First-principles data

- CoSi2 (Fm-3m), interstitial Ar diffusion, kick-out configuration with Ar in place of Co at the energy minimum, taken at the highest saddle for 3D migration, with 8 Si and 2 Co around Ar and host Co away from the lattice positions: r²SCAN minimum Ar-Si distance 2.59 Å, minimum Ar-Co distance 2.91 Å, distance from Ar to the nearest ideal Co lattice site (vacant) 0.34 Å
- reaction Ru(dmbd)(CO)3* → Ru(dmbd)(CO)2* + CO* on Ru(10-15) precovered with 1.2 dmbd per nm², 1.69 nm² cell, dmbd: 2,3-dimethylbutadiene: rev-vdW-DF2 (remark: this method missed its lab check on clean surfaces' barriers; the clean surface was searched harder than the layer; only an estimate, as no saddle converged; it binds differently on the clean surface) change in transition-state energy from the clean surface, with both energies relative to the gas 0.86 eV
- gas-phase dissociative ionization e⁻ + Ge(NH2)(dmamp) → Ge(dmamp)⁺ + NH2 + 2 e⁻, dmamp: 1-dimethylamino-2-methyl-2-propoxo: PBE0-D3(BJ)//ωB97X-D3(BJ) (remark: not checked against measurements) 0 K thermochemical threshold energy 8.57 eV
- gallium zinc oxide (amorphous, 1 Ga per 5 Zn), Zn atom (bonded to 4 O at 1.94 to 2.06 Å) (the higher in coupling of 2 such), defect-free, melt-quenched sample 4: LAK on r2SCAN geometries (remark: such values missed their lab check; a learned potential made the glass; the sign means little, as η is near 1) C_Q (e²qQ/h) of ⁶⁷Zn 17.3 MHz
- α-quartz O2Si (P3_221), Mg_Si-Cu_i associate, charge +2, spin 3/2, about C1 symmetry, nucleus: O with 1 Si at 1.68 Å and 1 Mg at 1.93 Å, 3.18 Å from the atom with the most spin: HSE06 a_iso(¹⁷O) -14.5 MHz, anisotropic ¹⁷O hyperfine coupling constant b (A∥ = a + 2b) -42.7 MHz, ¹⁷O quadrupolar coupling constant CQ -14.5 MHz, EFG asymmetry parameter η 0.42, ∫(ρ↑ − ρ↓) dV over the atom's Voronoi cell 0.853 electrons, atomic s spin population ρs (PAW sphere) 0.012 electrons
- amorphous Ga-Zn oxide (Ga:Zn = 1:2), O atom (bonded to 4 Zn; 3.68 Å from the defect) at an O vacancy holding one H (charge -1; as H on metal; the missing O was bonded to 1 Ga and 3 Zn; nearest metals Zn at 1.8 Å, Zn at 1.9 Å, Ga at 2.3 Å, Zn at 2.4 Å and Zn at 3.3 Å): r²SCAN (remark: such values missed their lab check; a learned potential made the glass; metals trap two of the electrons, and in HSE06 such forms are almost never as stable as charge +1; includes a lasting rearrangement of the glass) C_Q(¹⁷O) 2.67 MHz, EFG asymmetry parameter η 0.63
- transition state for formation of SiH2ISiCl3 and HI from SiH2I2 and SiHCl3 by homogeneous vapor-phase silylation, S = 0 pathway: ωB97X-D3(BJ) absolute value of the imaginary frequency 786 cm-1, r_Si–H (extra reactant–reactant bond) 1.66 Å, Mayer bond order for the additional inter-reactant Si-H bond 0.33, r_I–Si (extra reactant–reactant bond) 3.77 Å, Mayer bond order for the additional inter-reactant I-Si bond 0.12, overall charge on the first reactant's atoms by Hirshfeld (stockholder) partitioning -0.16 e
- HfO4Zr (Pc), N_O-Sc_Hf associate, polar orthorhombic phase, alternating Hf/Zr (001) layers, charge state +2, O site coordinated by 2 Hf (2.04–2.13 Å) and 1 Zr (2.17 Å): r²SCAN (remark: such values missed their lab check) initial-state shift in O 1s core-electron binding energy (ΔCEBE) from its perfect-crystal value, for a single atom 1.6 Å from the defect center 2.22 eV, initial-state shift in O 1s core-electron binding energy (ΔCEBE) from its perfect-crystal value, for a single atom 1.8 Å from the defect center 2.19 eV, initial-state shift in O 1s core-electron binding energy (ΔCEBE) from its perfect-crystal value, for a single atom 2.3 Å from the defect center 0.31 eV, initial-state shift in O 1s core-electron binding energy (ΔCEBE) from its perfect-crystal value, for a single atom 2.6 Å from the defect center 0.28 eV, initial-state shift in O 1s core-electron binding energy (ΔCEBE) from its perfect-crystal value, for a single atom 3.0 Å from the defect center 0.34 eV, mean O 1s BE shift vs. defect-free bulk in the initial-state approximation (2 atoms 3.2 Å from the defect centre, lower-valued of 2 groups at this distance) 0.25 eV
- AlN(10-10), with one OH on each top Al and one H on each top N, Si atom (in SiH3; bonded to 3 H, and to O of the surface) of the adsorbed product of the step O-H* + SiH3(NiPr2) → O-SiH3* + HNiPr2, coverage 1.08 per nm²: r2SCAN ΔSCF on r2SCAN+rVV10 geometries (remark: its lab check passed, but had no case like this; the surface is metastable, as it has a lower form; the product may have lower forms) Si 2p3/2 core-level binding energy (CLBE, from the surface's pre-adsorption vacuum level, aligned to one measured peak) 106.13 eV
- zinc-blende AsGa, Hf_Ga, charge 0, spin 1/2, about D2 symmetry, nucleus: As with 3 Ga at 2.45 to 2.46 Å and 1 Hf at 2.58 Å, 2.58 Å from the atom with the most spin, mean of 4 alike: DD-PBE0 on HSE06 geometries ⁷⁵As nuclear quadrupole coupling constant -104 MHz, ∫(ρ↑ − ρ↓) dV over the atom's Voronoi cell 0.027 electrons
- Pd(100) surface carrying 0.8 adsorbed chlorine atoms per nm², with no termination before adsorption, removal of one surface atom as Pd(g), 1.21 nm² surface cell: r2SCAN+rVV10 (remark: not checked against measurements; an upper bound; its electronic state is in doubt; r2SCAN+rVV10's magnetism here may be an artefact) removal energy at the easiest site found, with any ligands taken from the surface 4.98 eV
- (10-14) surface of MgCl2, ligand transfer Cl* + Hdmae → dmae* + HCl (dmae = 2-dimethylaminoethoxide), which hands dmae to a top Mg atom (originally bonded to 5 Cl), 1.56 nm² surface cell: r2SCAN+rVV10 (remark: the product has a lower form) difference in zero-point vibrational energy between the separated products and the separated reactants -0.15 eV
- clean GaN(10-10), band of the antisymmetric deformation of CH3 bonded to N (the higher in wavenumber of 2 such; 2 modes per cell) at the reacting site after the step SiMe3(NMe2) → SiMe3* + NMe2*, cell area 1.0 nm²: rev-vdW-DF2 (remark: not checked against measurements; the product may have lower forms) IIR per cell (E ⊥ surface) 0.4 km/mol
- (La, Ga) co-substituted perovskite BaTiO3 (4 La on Ba sites and 4 Ga on Ti sites per 8 formula units), one SQS supercell, zero stress, Cc symmetry, apc ≤ bpc ≤ cpc: LDA (remark: the same calculation in r2SCAN+rVV10 missed its lab check) polar soft-mode frequency ωSM along a 135 cm-1, soft-mode wavenumber along b 135 cm-1, wavenumber of the soft transverse optical phonon polarised along c 95 cm-1, soft-mode fraction of the ionic dielectric constant along a 0.16, Δε_soft/ε_ion along b 0.16, soft-mode fraction of the ionic dielectric constant along c 0.17
- zinc-blende InP (F-43m), P on In's site next to P on In's site, charge -1, spin 1/2, about C1 symmetry, nucleus: In with 4 P at 2.55 to 2.57 Å, 3.74 Å from the atom with the most spin: HSE06 (remark: this charge is never the stable one; the isotropic part lacks core polarization) indium-115 isotropic HFC constant 214 MHz, ¹¹⁵In dipolar hyperfine coupling T (A∥ = A_iso + 2T) 6.56 MHz
- hydroxylated hexagonal La2O3(0001) surface at a coverage of 10.0 OH nm⁻², surface O atom (bonded to 3 La, and to Al of the adsorbate; 0.3 Å below the adsorbate-free surface's top heavy atom; one of 2 alike) beside the adsorbed product of the step O-H* + O-AlEt2* → (O)2AlEt* + C2H6 (earlier: AlEt3 monomer binds at O-H and loses Et as C2H6), at a coverage of 0.83/nm²: r2SCAN+rVV10 (remark: one of several forms of this termination; the surface is metastable, as it has a lower form; the product may have lower forms) shortest O–La bond 2.33 Å, d_max(O–La) 2.93 Å, length of the O-Al bond to the adsorbed species 1.77 Å
- a-InGaZnO4 obtained at a quenching rate of 3 K ps⁻¹, Zn atom (bonded to 4 O; 3.12 Å from the defect) at interstitial H (charge +1; as a hydroxyl; nearest metals Ga at 2.4 Å, Zn at 2.5 Å, In at 2.6 Å, In at 3.1 Å and Zn at 3.1 Å): r²SCAN (remark: not checked against measurements; a learned potential made the glass; without the cell's charged background, about 0.2 eV higher per unit of positive charge; with the core hole its sign may differ) initial-state ΔBE(Zn 1s) vs. the Zn mean in the defect-free film 0.14 eV, initial-state Zn 1s core-level binding energy shift relative to the same atom in the defect-free structure 0.06 eV
- AlCl4 adsorbed on Al/Cu-terminated η2-CuAl(001) (axes b < c < a): rev-vdW-DF2 (remark: some starts fell apart, so it may be short-lived) nearest surface Cu distance from adsorbate Al 2.31 Å, minimum Al-Al bond length between adsorbate and surface 3.06 Å, nearest surface Al distance from adsorbate Cl 2.38 Å, longest Al-Cl bond length in the adsorbate 2.41 Å
- pristine RuAl(110), ordered monolayer of the phosphonic acid C11H25O4P (R-PO(OH)2 → RPO3H* + ½ H2, R = 11-hydroxyundecyl), coverage 3.99 molecules nm⁻², 1 per surface cell: rev-vdW-DF2 (remark: not checked against measurements; r2SCAN+rVV10's magnetism here may be an artefact) per-molecule reaction energy ΔEr (from the uncoated surface and gaseous reactant, ΔEr < 0 favorable) -2.82 eV, reaction energy per unit area relative to the uncoated surface and gas-phase molecules (negative = favorable) -11.3 eV/nm², surface work function prior to functionalisation 4.95 eV
- one H atom on free-standing monolayer 1H-WSe2 with a double Se vacancy spanning both faces at minimum separation: rev-vdW-DF2 on r2SCAN+rVV10 geometries (remark: barely checked against measurements) atomic binding energy at the strongest binding site (free-atom reference, exothermic positive) 2.51 eV, energy relative to ½ H2, at its deepest site -0.09 eV
- reaction Si2H6* → 2 SiH3* on Si-terminated MnP-type RhSi(011) (axes b < a < c) precovered with 12.6 Si per nm², surface cell area 1.58 nm²: optB88-vdW//rev-vdW-DF2 (remark: the same calculation in rev-vdW-DF2 missed its lab check on clean surfaces' barriers; the search may have missed a lower arrangement of the layer) activation barrier relative to the adsorbed reactant 0.90 eV, reverse activation barrier from the separately adsorbed products 1.86 eV, apparent activation barrier, referenced to the gas-phase reactant 0.38 eV
- monoclinic Ga2O3, Ti_Ga-O_i associate, charge 0, spin 1/2, on the Ga site with 6 O at a mean 2.00 Å, about C1 symmetry, nucleus: Ti with 7 O at 1.92 to 2.22 Å, part of the defect, 1.93 Å from the atom with the most spin: HSE06 (remark: this charge is never the stable one) ∫(ρ↑ − ρ↓) dV over the atom's Voronoi cell -0.027 electrons, atomic s spin population ρs (PAW sphere) -0.002 electrons, site-projected net spin of p character (PAW sphere) -0.002 electrons, d-orbital spin population in the atom's PAW sphere -0.026 electrons
- gallium zinc oxide (amorphous, 5 Ga per 1 Zn), H atom (no metal; nearest O at 2.62 and 2.70 Å; H at 0.746 Å) at an O vacancy with two H 2.3 and 2.4 Å away (charge +1; as H2; the missing O was bonded to 3 Ga; the metals nearest to the vacant site are Ga at 1.7 Å, Ga at 2.6 Å, Ga at 2.8 Å, Ga at 2.9 Å and Ga at 3.4 Å): r²SCAN (remark: a learned potential made the glass; this form is never the stable one in HSE06) s contribution to the local spin moment in the PAW sphere 0.003 electrons
- H substituting for O in a stack of a-HfO2 and a-SiO2 between TiN(001) electrodes, with 1.7 extra O per nm², 2.1 Å from the electrode's outermost atomic layer at interface 2 with the amorphous SiO2, bonded to 1 Si plus 1 Ti, 8.6×10¹³ cm⁻²: LAK (remark: one site in one model) ΔN_Bader of the electrode due to the defect (positive for electrons gained) 0.53, Bader effective charge of the H atom (negative = electrons gained) -0.75 e
- BN (F-43m), B on N's site, charge 0, spin 1, about Cs symmetry, nucleus: B with 3 N at 1.55 to 1.58 Å and 1 B at 1.59 Å, 1.59 Å from the atom with the most spin: HSE06 (remark: the ground state is unsure; in a test radical the isotropic part was over 25% off the all-electron value) ¹¹B Fermi contact term A_iso -6.05 MHz, dipolar hyperfine coupling T of ¹¹B (A∥ = a_iso + 2T) 2.35 MHz
- F/Si(100)-(2×1) (1 ML, one F per dimer atom), Cl atom (bonded to Si of the surface) of reacted ClF3 (split into Cl (on Si) and 3 × F (on Si)), at a coverage of 0.85/nm²: HSE06 ΔSCF on r2SCAN+rVV10 geometries (remark: not checked against measurements; other products may be lower) Cl 2p3/2 binding energy shift relative to Cl bonded to 3 F in gas-phase ClF3 -7.36 eV
- clean (001)-oriented monoclinic HfO2 surface, O atom (bonded to C and Si, and to 2 Hf of the surface) of intact adsorbed Si(OEt)4, at a coverage of 0.95/nm²: HSE06 ΔSCF on r2SCAN+rVV10 geometries (remark: its lab check passed, but had no case like this; the surface is metastable, as it has a lower form; partly dissociated, with a bond stretched by over 18%; at best metastable, as a reacted form is lower) O 1s core-level binding energy (CLBE, from the surface's pre-adsorption vacuum level, aligned to one measured peak) 537.61 eV, O 1s relative binding energy (substrate line set to zero) 1.57 eV
- interstitial Na near the interface of amorphous SiO2 on amorphous InGaZnO4, 1.7 Å into the amorphous SiO2 from interface 2, bonded to 5 O at charge +1, Fermi level at the VBM of amorphous InGaZnO4, against bcc Na: HISS (remark: one site in one model; a hybrid's energy for a metal is a doubtful reference; not checked against measurements) ΔEf, charge state +1 -5.49 eV
- zinc-blende GaP (F-43m), Ru_Ga, charge -1, spin 1, about C3v symmetry, nucleus: Ga with 4 P at 2.37 to 2.38 Å, 3.84 Å from the atom with the most spin, mean of 3 alike: PBEsol on HSE06 geometries (remark: the ground state is unsure) ∫(ρ↑ − ρ↓) dV over the atom's Voronoi cell 0.023 electrons
- wet-etch step in which HBr in water breaks the Zn-Se bond of the ZnSe cluster model Zn(OH)(H2O)2-SeH, explicit solvation by 3 extra waters, 1 molar etchant in preassociated form, bond from metal to entering group formed first: ωB97M-V/SMD//B3LYP-D4 (remark: this method missed its lab check; the metal has fewer neighbors than in many solids, so may react far more easily than its film; the metal may hold too few waters; ωB97M-V's barriers on metals are below measured ones) ΔG‡ at 25 °C (maximum rise in G from the reactants or any prior minimum) 48.3 kJ/mol, log10 k (Eyring, per bond, k in s⁻¹, 25 °C, 1 M preassociated etchant) 4.3
- indium zinc oxide (amorphous, 1 In per 2 Zn), In atom (bonded to 6 O; 3.98 Å from the defect) at an O vacancy (charge +2; the missing O was bonded to 2 In and 1 Zn; nearest metals In at 2.1 Å, Zn at 2.2 Å, In at 2.3 Å, Zn at 2.6 Å and Zn at 3.2 Å): r²SCAN (remark: not checked against measurements; a learned potential made the glass; without the cell's charged background, about 0.2 eV higher per unit of positive charge; with the core hole its sign may differ) initial-state ΔBE(In 1s) vs. the In mean in the defect-free film -0.27 eV, initial-state In 1s core-level binding energy shift relative to the same atom in the defect-free structure -0.18 eV
- bare (110)-oriented tantalum surface, Ti atom (in Cl2Ti; bonded to 2 Cl, and to 3 Ta of the surface) of the adsorbed product of the step TiCl3* → TiCl2* + Cl* (earlier: TiCl4 dissociates at its bond to Cl), at a coverage of 0.81/nm²: r2SCAN ΔSCF on r2SCAN+rVV10 geometries (remark: not checked against measurements; may be in another magnetic state; the product may have lower forms; may include a change of magnetic state; less sure for a transition metal in a compound) XPS chemical shift of Ti 2p3/2 vs. Ti bonded to 4 Cl in TiCl4(g) (adsorbate-free surface work function added) -7.15 eV, final-state (FS) term of the Ti 2p3/2 CLS (ref. Ti bound to 4 Cl in TiCl4 gas, adsorbate-free surface WF added) -4.70 eV